Measurements on PbS (Fm-3m) find a smallest direct gap of 0.41 eV (rocksalt, 300 K). According to GGA-PBE, galena (lead(II) sulfide) in Fm-3m has a calculated smallest direct gap of 0.496 eV.